First-principles data

[harmonic transition-state theory on rev-vdW-DF2] the reaction Mo(N(CH3)2)2(NH3)* → Mo(N(CH3)2)2* + NH3* on Mo/N-terminated β-Mo2N(001) (remark: this method missed its lab check on barriers): log10 of the forward rate coefficient in s⁻¹ at 200 °C = 3.8, log10 of the forward rate coefficient in s⁻¹ at 300 °C = 5.9, log10 of the forward rate coefficient in s⁻¹ at 400 °C = 7.4
[harmonic transition-state theory on rev-vdW-DF2] detachment of (CH₃)₃CN from the Mo adatom of Mo((CH₃)₃CN)* on Mo(111), with (CH₃)₃CN remaining on the surface (remark: this method missed its lab check on barriers): log10 of the forward rate coefficient in s⁻¹ at 200 °C = 4.0, log10 of the forward rate coefficient in s⁻¹ at 300 °C = 5.5, log10 of the forward rate coefficient in s⁻¹ at 400 °C = 6.6, lg(k_rev/s⁻¹) at 300 °C, site-normalised, unit coverages = 7.5
[harmonic transition-state theory on r²SCAN+rVV10//rev-vdW-DF2] reaction of adsorbed Si₃H₈ with adsorbed I to form adsorbed SiH₃SiH₂SiH₂ and HI on the Si-terminated (210) surface of TiSi (lattice constants b < c < a) (remark: the same calculation in rev-vdW-DF2 missed its lab check on barriers; an adsorbate has partly split): lg(kf/s⁻¹) at 200 °C, site-normalised, unit coverages = 0.6, lg(kf/s⁻¹) at 300 °C, site-normalised, unit coverages = 2.7, lg(kf/s⁻¹) at 400 °C, site-normalised, unit coverages = 4.3, lg(k_rev/s⁻¹) at 300 °C, site-normalised, unit coverages = 9.7
[harmonic transition-state theory on rev-vdW-DF2] dissociation of Cl from adsorbed SiCl₃OC(CH₃)(CHC(CH₃)(O)), leaving SiCl₂OC(CH₃)(CHC(CH₃)(O))* with Cl* also adsorbed, on the Ni/Si-terminated (111) facet of NiSi (remark: this method missed its lab check on barriers; a lower, chelated state may have been missed; the saddle is mainly another motion than the bond's breaking): log10 of the forward rate coefficient in s⁻¹ at 200 °C = 2.6, log10 of the forward rate coefficient in s⁻¹ at 300 °C = 4.2, log10 of the forward rate coefficient in s⁻¹ at 400 °C = 5.4
[harmonic transition-state theory on RPBE//rev-vdW-DF2] cyclo[C(CH₃)CH₂CH₂CH₂CH₂]* + * → cyclo[C(CH₃)CH₂CH₂CH₂CH]* + H* over Rh(111): log10 of the forward rate coefficient in s⁻¹ at 200 °C = 11.5, log10 of the forward rate coefficient in s⁻¹ at 300 °C = 11.7, log10 of the forward rate coefficient in s⁻¹ at 400 °C = 11.9, lg(k_rev/s⁻¹) at 300 °C, site-normalised, unit coverages = 6.8
[harmonic transition-state theory on rev-vdW-DF2] CHNH₂* → NH₂* + CH* on Cu(111) (remark: this method missed its lab check on barriers): log10 of the forward rate coefficient in s⁻¹ at 200 °C = -1.5, log10 of the forward rate coefficient in s⁻¹ at 300 °C = 0.9, log10 of the forward rate coefficient in s⁻¹ at 400 °C = 2.5, lg(k_rev/s⁻¹) at 300 °C, site-normalised, unit coverages = 5.3
[harmonic transition-state theory on r²SCAN+rVV10//rev-vdW-DF2] Al(CH₃)₂ClF(ads) → Al(CH₃)ClF(ads) + CH₃(ads) on mixed-terminated (Al/Rh) RhAl(110) (remark: the same calculation in rev-vdW-DF2 missed its lab check on barriers; an earlier saddle may be higher): log10 of the forward rate coefficient in s⁻¹ at 200 °C = 10.3, log10 of the forward rate coefficient in s⁻¹ at 300 °C = 10.5, log10 of the forward rate coefficient in s⁻¹ at 400 °C = 10.6, lg(k_rev/s⁻¹) at 300 °C, site-normalised, unit coverages = 6.4
[harmonic transition-state theory on optB88-vdW//rev-vdW-DF2] reaction Ni(CH3CH(CH2)NC(CH3)NCH(CH3)CH3)(iPr-amd)* → Ni(iPr-amd)* + CH3CH(CH2)NC(CH3)NCH(CH3)CH3* on Al/Ni-terminated NiAl(110), iPr-amd: N,N'-diisopropylacetamidinate (remark: the same calculation in rev-vdW-DF2 missed its lab check on barriers): log10 of the forward rate coefficient in s⁻¹ at 200 °C = 9.8, log10 of the forward rate coefficient in s⁻¹ at 300 °C = 10.4, log10 of the forward rate coefficient in s⁻¹ at 400 °C = 10.8, lg(k_rev/s⁻¹) at 300 °C, site-normalised, unit coverages = 7.8
[harmonic transition-state theory on optB88-vdW//rev-vdW-DF2] TiSi₂(131) surface step CH₂OH(ad) → HCHO(ad) + H(ad) (Strukturbericht C54, Si/Ti-terminated, cell edges a < b < c) (remark: the same calculation in rev-vdW-DF2 missed its lab check on barriers): log10 of the forward rate coefficient in s⁻¹ at 200 °C = 8.4, log10 of the forward rate coefficient in s⁻¹ at 300 °C = 9.1, log10 of the forward rate coefficient in s⁻¹ at 400 °C = 9.6, lg(k_rev/s⁻¹) at 300 °C, site-normalised, unit coverages = 2.4
[harmonic transition-state theory on rev-vdW-DF2] SiHCH₃* → CH₃* + SiH* on the Si-terminated ZrSi₂(021) surface (c < a < b) (remark: this method missed its lab check on barriers): log10 of the forward rate coefficient in s⁻¹ at 200 °C = -2.9, log10 of the forward rate coefficient in s⁻¹ at 300 °C = -0.2, log10 of the forward rate coefficient in s⁻¹ at 400 °C = 1.7, lg(k_rev/s⁻¹) at 300 °C, site-normalised, unit coverages = -3.8
[harmonic transition-state theory on r²SCAN+rVV10//rev-vdW-DF2] the reaction SiCl3OCH3* → SiCl2OCH3* + Cl* on Si-terminated NbSi2(10-12) (remark: the same calculation in rev-vdW-DF2 missed its lab check on barriers; DFT didn't follow the whole path): log10 of the forward rate coefficient in s⁻¹ at 200 °C = 5.6, log10 of the forward rate coefficient in s⁻¹ at 300 °C = 6.5, log10 of the forward rate coefficient in s⁻¹ at 400 °C = 7.2, lg(k_rev/s⁻¹) at 300 °C, site-normalised, unit coverages = -5.7, base-10 logarithm of the reactive sticking coefficient at 300 °C = -6.4
[harmonic transition-state theory on r²SCAN+rVV10//rev-vdW-DF2] the reaction CNH2* → NH2* + C* on Al/Sc-terminated Al3Sc(111) (remark: the same calculation in rev-vdW-DF2 missed its lab check on barriers): log10 of the forward rate coefficient in s⁻¹ at 200 °C = 1.4, log10 of the forward rate coefficient in s⁻¹ at 300 °C = 3.6, log10 of the forward rate coefficient in s⁻¹ at 400 °C = 5.2
[harmonic transition-state theory on RPBE//rev-vdW-DF2] reaction Ru(CH2CHCH2)2(cod)* → Ru(CH2CHCH2)2* + cod* on Ru(0001), cod: 1,5-cyclooctadiene (remark: it probably has a faster way to split; only an estimate, as no saddle converged; the reactant is unbound in this method, so this means little): log10 of the forward rate coefficient in s⁻¹ at 200 °C = -2.8, log10 of the forward rate coefficient in s⁻¹ at 300 °C = 0.3, log10 of the forward rate coefficient in s⁻¹ at 400 °C = 2.4
[harmonic transition-state theory on rev-vdW-DF2] dissociation of adsorbed RhF₄ into adsorbed RhF₃ and an adsorbed F atom on Si-terminated MnP-type RhSi(011) (axes b < a < c) (remark: this method missed its lab check on barriers; the saddle is mainly another motion than the bond's breaking; further bonds break past the saddle): log10 of the forward rate coefficient in s⁻¹ at 200 °C = 11.9, log10 of the forward rate coefficient in s⁻¹ at 300 °C = 12.0, log10 of the forward rate coefficient in s⁻¹ at 400 °C = 12.1, lg(k_rev/s⁻¹) at 300 °C, site-normalised, unit coverages = 1.5
[harmonic transition-state theory on RPBE//rev-vdW-DF2] *WI₄ → *WI₃ + *I on t-WSi₂(112) (tetragonal phase, Si-terminated) (remark: the surface itself rearranges): log10 of the forward rate coefficient in s⁻¹ at 200 °C = 12.0, log10 of the forward rate coefficient in s⁻¹ at 300 °C = 12.1, log10 of the forward rate coefficient in s⁻¹ at 400 °C = 12.1, lg(k_rev/s⁻¹) at 300 °C, site-normalised, unit coverages = -6.1
[harmonic transition-state theory on optB88-vdW//rev-vdW-DF2] the reaction TiCpNCl3* → TiCpNCl2* + Cl* on N/Ti-terminated TiN(100) (remark: the same calculation in rev-vdW-DF2 missed its lab check on barriers): log10 of the forward rate coefficient in s⁻¹ at 200 °C = 8.5, log10 of the forward rate coefficient in s⁻¹ at 300 °C = 9.3, log10 of the forward rate coefficient in s⁻¹ at 400 °C = 9.9, lg(k_rev/s⁻¹) at 300 °C, site-normalised, unit coverages = 8.0
[harmonic transition-state theory on RPBE//rev-vdW-DF2] decomposition of chemisorbed or physisorbed AlClI to surface-bound AlCl and I on Al/Co-terminated CoAl(110) (remark: a bond is so stretched that an adsorbate may be little more than its pieces): log10 of the forward rate coefficient in s⁻¹ at 200 °C = 11.0, log10 of the forward rate coefficient in s⁻¹ at 300 °C = 11.3, log10 of the forward rate coefficient in s⁻¹ at 400 °C = 11.5
[harmonic transition-state theory on r²SCAN+rVV10//rev-vdW-DF2] surface decomposition of AlFI₂* to AlFI* + I* on the Al termination of Al₃Ti(110) (remark: the same calculation in rev-vdW-DF2 missed its lab check on barriers): log10 of the forward rate coefficient in s⁻¹ at 200 °C = 10.1, log10 of the forward rate coefficient in s⁻¹ at 300 °C = 10.5, log10 of the forward rate coefficient in s⁻¹ at 400 °C = 10.8, lg(k_rev/s⁻¹) at 300 °C, site-normalised, unit coverages = 12.0, base-10 logarithm of the reactive sticking coefficient at 300 °C = 0.0
[harmonic transition-state theory on rev-vdW-DF2] the reaction Ir(Me-amd)(CO)* → Ir(CO)* + Me-amd* on Al/Ir-terminated IrAl(110), Me-amd: N,N'-dimethylacetamidinate (remark: this method missed its lab check on barriers): log10 of the forward rate coefficient in s⁻¹ at 200 °C = 7.7, log10 of the forward rate coefficient in s⁻¹ at 300 °C = 8.6, log10 of the forward rate coefficient in s⁻¹ at 400 °C = 9.2, lg(k_rev/s⁻¹) at 300 °C, site-normalised, unit coverages = 11.9
[harmonic transition-state theory on rev-vdW-DF2] the reaction Ru(CH3C(CH)C(CH2)CH3)* → Ru* + CH3C(CH)C(CH2)CH3* on Ru/Si-terminated CsCl-type RuSi(110) (remark: this method missed its lab check on barriers; a much lower path may exist; an earlier saddle may be higher; only an estimate, as no saddle converged): log10 of the forward rate coefficient in s⁻¹ at 200 °C = -6.6, log10 of the forward rate coefficient in s⁻¹ at 300 °C = -3.3, log10 of the forward rate coefficient in s⁻¹ at 400 °C = -1.0, lg(k_rev/s⁻¹) at 300 °C, site-normalised, unit coverages = 6.1
[harmonic transition-state theory on r²SCAN+rVV10//rev-vdW-DF2] the reaction WO((CH3)3CN)* → W((CH3)3CN)* + O* on W(110) (remark: the same calculation in rev-vdW-DF2 missed its lab check on barriers; the saddle has no imaginary mode on a rigid slab; the barrier may be too low, as DFT didn't follow the whole path): log10 of the forward rate coefficient in s⁻¹ at 200 °C = 3.3, log10 of the forward rate coefficient in s⁻¹ at 300 °C = 4.8, log10 of the forward rate coefficient in s⁻¹ at 400 °C = 5.9
[harmonic transition-state theory on RPBE//rev-vdW-DF2] the reaction Pt(MeCp)* → Pt(cyclo[C(CH2)CHCHCHCH])* + H* on Si-terminated PtSi(011) (axes b < a < c): log10 of the forward rate coefficient in s⁻¹ at 200 °C = 6.9, log10 of the forward rate coefficient in s⁻¹ at 300 °C = 7.9, log10 of the forward rate coefficient in s⁻¹ at 400 °C = 8.5, lg(k_rev/s⁻¹) at 300 °C, site-normalised, unit coverages = 1.1
[harmonic transition-state theory on rev-vdW-DF2] the reaction CH3C(CH2)N* → CH3C(CH)N* + H* on Ni(111) (remark: this method missed its lab check on barriers): log10 of the forward rate coefficient in s⁻¹ at 200 °C = 8.9, log10 of the forward rate coefficient in s⁻¹ at 300 °C = 9.7, log10 of the forward rate coefficient in s⁻¹ at 400 °C = 10.2, lg(k_rev/s⁻¹) at 300 °C, site-normalised, unit coverages = 8.3
[harmonic transition-state theory on RPBE//rev-vdW-DF2] the reaction Al(N(CH3)2)3Cl* → Al(N(CH3)2)3* + Cl* on Al-terminated RuAl(100): log10 of the forward rate coefficient in s⁻¹ at 200 °C = 6.2, log10 of the forward rate coefficient in s⁻¹ at 300 °C = 7.4, log10 of the forward rate coefficient in s⁻¹ at 400 °C = 8.3, lg(k_rev/s⁻¹) at 300 °C, site-normalised, unit coverages = 3.5